rev-vdW-DF2 gives Nb2Cr3Mo [R-3m] a computed band gap E_g of 0.00 eV.

EAM (force field) predicts that Pd4AgAu3 [R-3m] has a volume of 15.8 Å³/atom.

DFT (PBEsol) gives Na3Ba2CaP2As [Amm2] (remark: doubtful) a total (electronic + ionic) dielectric constant of 21.8.

DFT (PBEsol) predicts that AlNi2In [P63/mmc] has a C33 of 221.7 GPa, a C44 of 72.54 GPa, a Poisson's ratio from the Hill-averaged bulk and shear moduli of 0.279, a longitudinal wave speed c_L in a polycrystal of 5.584 km s⁻¹, a polycrystalline shear wave velocity of 3.090 km s⁻¹ and a θ_D from elastic constants of 425.3 K.